[r2SCAN + transition-state theory] missing oxygen atom in amorphous In-Ga-Zn oxide with In, Ga and Zn in the atomic ratio 5:1:6, model 2 (162 atoms/cell) (remark: a learned potential made the glass; not checked against measurements; corrected for the glass's own relaxation): trap-limited defect diffusivity at 200 °C as log10(D in cm²/s), EF at the CBM, trapping in charge state 0 = -15.1
[DD-PBE0 + transition-state theory with r2SCAN prefactors] interstitial H in amorphous In-W-Zn-O with an In:W:Zn atomic ratio of 3:1:2, model 5 (155 atoms/cell) (remark: a learned potential made the glass; the activation energy is too high, to judge by measurements on In-Ga-Zn oxides): log10 of the defect diffusion coefficient in cm²/s for charge state +1 at 100 °C = -17.6, log10 of the defect diffusion coefficient in cm²/s for charge state +1 at 200 °C = -14.3, log10 of the defect diffusion coefficient in cm²/s for charge state +1 at 300 °C = -12.2, log10 of the defect diffusion coefficient in cm²/s for charge state +1 at 400 °C = -10.7
[HSE06 (relaxed in HSE06) + transition-state theory with r2SCAN prefactors] interstitial H in amorphous In-Ga-Zn-O with an In:Ga:Zn atomic ratio of 1:2:1, model 6 (171 atoms/cell) (remark: a learned potential made the glass; the activation energy is too high, to judge by measurements): log10 of the defect diffusion coefficient in cm²/s for charge state +1 at 100 °C = -13.8, log10 of the defect diffusion coefficient in cm²/s for charge state +1 at 200 °C = -11.4, log10 of the defect diffusion coefficient in cm²/s for charge state +1 at 300 °C = -9.9, log10 of the defect diffusion coefficient in cm²/s for charge state +1 at 400 °C = -8.8
[HSE06 (relaxed in HSE06) + transition-state theory with r2SCAN prefactors] V_O in a-In2O3, mean value over samples (remark: a learned potential made the glass; not checked against measurements; some of HISS's saddles weren't converged): log10 of the defect diffusion coefficient in cm²/s for charge state +2 at 100 °C = -17.3, log10 of the defect diffusion coefficient in cm²/s for charge state +2 at 200 °C = -13.8
[DD-PBE0 + transition-state theory with r2SCAN prefactors] a-In-Si-O (In:Si = 14:1) containing an H_i defect, model 5 (152 atoms/cell) (remark: a learned potential made the glass; the activation energy is too high, to judge by measurements on In-Ga-Zn oxides): log10 of the defect diffusion coefficient in cm²/s for charge state +1 at 100 °C = -19.4, log10 of the defect diffusion coefficient in cm²/s for charge state +1 at 200 °C = -15.7, log10 of the defect diffusion coefficient in cm²/s for charge state +1 at 300 °C = -13.2, log10 of the defect diffusion coefficient in cm²/s for charge state +1 at 400 °C = -11.5
[HSE06 (relaxed in HSE06) + transition-state theory with r2SCAN prefactors] interstitial H in amorphous In-Si-Zn-O with an In:Si:Zn atomic ratio of 3:1:2, model 5 (145 atoms/cell) (remark: a learned potential made the glass; the activation energy is too high, to judge by measurements on In-Ga-Zn oxides; the highest saddle's energy is only estimated): log10 of the defect diffusion coefficient in cm²/s for charge state +1 at 100 °C = -17.1, log10 of the defect diffusion coefficient in cm²/s for charge state +1 at 200 °C = -13.8, log10 of the defect diffusion coefficient in cm²/s for charge state +1 at 300 °C = -11.6, log10 of the defect diffusion coefficient in cm²/s for charge state +1 at 400 °C = -10.1
[r2SCAN + transition-state theory] interstitial H in amorphous InGaZnO4 of low density (4.75 g/cm³), 168-atom sample no. 3 (remark: a learned potential made the glass; the activation energy is too high, to judge by measurements): log10 of the defect diffusion coefficient in cm²/s for charge state +1 at 100 °C = -21.3, log10 of the defect diffusion coefficient in cm²/s for charge state +1 at 200 °C = -17.1, log10 of the defect diffusion coefficient in cm²/s for charge state +1 at 300 °C = -14.4
[r2SCAN + transition-state theory] interstitial H in amorphous In-Ga-Zn-O with an In:Ga:Zn atomic ratio of 3:2:1, mean value over samples (remark: a learned potential made the glass; the activation energy is too high, to judge by measurements): trap-limited defect diffusivity at 100 °C as log10(D in cm²/s), EF at the CBM, trapping in charge state -1 = -16.3
[HSE06 + transition-state theory with r2SCAN prefactors] missing oxygen atom in amorphous In-Ga-Zn oxide with In, Ga and Zn in the atomic ratio 10:1:1, mean value over samples (remark: a learned potential made the glass; not checked against measurements): trap-limited defect diffusivity at 100 °C as log10(D in cm²/s), EF at the CBM, trapping in charge state 0 = -19.8, trap-limited defect diffusivity at 200 °C as log10(D in cm²/s), EF at the CBM, trapping in charge state 0 = -15.9, trap-limited defect diffusivity at 300 °C as log10(D in cm²/s), EF at the CBM, trapping in charge state 0 = -13.5, trap-limited defect diffusivity at 400 °C as log10(D in cm²/s), EF at the CBM, trapping in charge state 0 = -11.8
[HSE06 + transition-state theory with r2SCAN prefactors] V_O in a-Ga-Zn-O (Ga:Zn = 1:5), model 1 (150 atoms/cell) (remark: a learned potential made the glass; not checked against measurements): trap-limited defect diffusivity at 100 °C as log10(D in cm²/s), EF at the CBM, trapping in charge state 0 = -20.9, trap-limited defect diffusivity at 200 °C as log10(D in cm²/s), EF at the CBM, trapping in charge state 0 = -16.7, trap-limited defect diffusivity at 300 °C as log10(D in cm²/s), EF at the CBM, trapping in charge state 0 = -14.1, trap-limited defect diffusivity at 400 °C as log10(D in cm²/s), EF at the CBM, trapping in charge state 0 = -12.2
[HSE06 + transition-state theory with r2SCAN prefactors] a-In-Sn-O (In:Sn = 9:1) containing an H_i defect, mean value over samples (remark: a learned potential made the glass; the activation energy is too high, to judge by measurements on In-Ga-Zn oxides): trap-limited defect diffusivity at 100 °C as log10(D in cm²/s), EF at the CBM, trapping in charge state -1 = -17.3, trap-limited defect diffusivity at 200 °C as log10(D in cm²/s), EF at the CBM, trapping in charge state -1 = -14.0, trap-limited defect diffusivity at 300 °C as log10(D in cm²/s), EF at the CBM, trapping in charge state -1 = -11.8, trap-limited defect diffusivity at 400 °C as log10(D in cm²/s), EF at the CBM, trapping in charge state -1 = -10.3
[HSE06 + transition-state theory with r2SCAN prefactors] interstitial H in amorphous In-Ga-Zn-O with an In:Ga:Zn atomic ratio of 2:1:1, mean value over samples (remark: a learned potential made the glass; the activation energy is too high, to judge by measurements): log10 of the defect diffusion coefficient in cm²/s for charge state +1 at 100 °C = -18.2
[HSE06 (relaxed in HSE06) + transition-state theory with r2SCAN prefactors] a-In-Ti-O (In:Ti = 5:1) containing an H_i defect, model 1 (155 atoms/cell) (remark: a learned potential made the glass; the activation energy is too high, to judge by measurements on In-Ga-Zn oxides; the highest saddle's energy is only estimated): log10 of the defect diffusion coefficient in cm²/s for charge state +1 at 100 °C = -18.6, log10 of the defect diffusion coefficient in cm²/s for charge state +1 at 200 °C = -14.9, log10 of the defect diffusion coefficient in cm²/s for charge state +1 at 300 °C = -12.4, log10 of the defect diffusion coefficient in cm²/s for charge state +1 at 400 °C = -10.7
[r2SCAN + transition-state theory] interstitial H in amorphous In-Ga-Zn oxide (In:Ga:Zn = 3:1:1), 168-atom sample no. 8 (remark: a learned potential made the glass; the activation energy is too high, to judge by measurements): log10 of the defect diffusion coefficient in cm²/s for charge state +1 at 100 °C = -19.7, log10 of the defect diffusion coefficient in cm²/s for charge state +1 at 200 °C = -15.6, log10 of the defect diffusion coefficient in cm²/s for charge state +1 at 300 °C = -12.9